First-principles data

At the MACE-MPA-0 (machine-learned potential) level, Ga₂AlN₃ (P3m1) (-1.5% biaxial strain in the (0001) plane, other dimensions held) shows a strain-induced change in total energy of 7.018 meV atom⁻¹ and an average in-plane stress (σxx + σyy)/2 (tensile > 0) of -6.839 GPa.
According to LDA (VWN), CePd₂Si₂ (I4/mmm) (-2.4% biaxial strain in the (001) plane) (remark: doubtful: it includes the strain energy of another functional's geometry) has a strain-induced change in total energy of 4.656 meV atom⁻¹.
At the EAM (force field) level, TaWCo₆ (P4/mmm) (+1.6% biaxial strain in the (001) plane, other dimensions held) shows a strain-induced change in total energy of 8.088 meV atom⁻¹ and an average in-plane stress (σxx + σyy)/2 (tensile > 0) of 6.375 GPa.
According to MACE-MPA-0 (machine-learned potential), PdNiGeSi (Pmn2₁) (-1% biaxial strain in the (001) plane) has a strain-induced change in total energy of 1.718 meV atom⁻¹ and an average in-plane stress (σxx + σyy)/2 (tensile > 0) of -1.959 GPa.
At the DFT-PBEsol level, In₃GaN₃As (P3m1) (+1.5% shear strain between [0001] and [11-20]) shows a strain-induced change in total energy of 0.179 meV atom⁻¹ and a tangential stress of 0.277 GPa.
According to non-SCC DFTB (tight binding), high tridymite (silicon(IV) oxide) (-1% biaxial strain in the (11-20) plane) has a strain-induced change in total energy of 2.424 meV atom⁻¹ and an average in-plane stress (σxx + σyy)/2 (tensile > 0) of -2.379 GPa.
At the PBE+D3 level, Cs₂FCl (R-3m) (-1.2% biaxial strain in the (0001) plane) shows a strain-induced change in total energy of 0.685 meV atom⁻¹ and an average in-plane stress (σxx + σyy)/2 (tensile > 0) of -0.258 GPa.
According to PET-MAD-S 1.6 (machine-learned potential), ZrTi3N4 (Cmmm) (+0.8% biaxial strain in the (001) plane) has a strain-induced change in total energy of 1.844 meV atom⁻¹ and an average in-plane stress (σxx + σyy)/2 (tensile > 0) of 3.646 GPa.
At the DFT-PBEsol level, Ta₅TiC₆ (Cmmm) (+0.75% uniaxial strain along [100]) shows a strain-induced change in total energy of 1.187 meV atom⁻¹ and a uniaxial stress σ (positive in tension) of 4.904 GPa.
At the DFT-PBE level, La₂YLuO₆ (Pm) (-3% uniaxial strain along [001]) shows a strain-induced change in total energy of 2.822 meV atom⁻¹ and a uniaxial stress σ (positive in tension) of -2.383 GPa.
According to DFT-r2SCAN, hexagonal close-packed lanthanum metal (-1.6% biaxial strain in the (0001) plane) (remark: doubtful) has a strain-induced change in total energy of 2.876 meV atom⁻¹.
According to rev-vdW-DF2, CsSnBrI₂ perovskite (P4/mmm) (+1.5% biaxial strain in the (001) plane, other dimensions held) (remark: doubtful) has a strain-induced change in total energy of 2.872 meV atom⁻¹.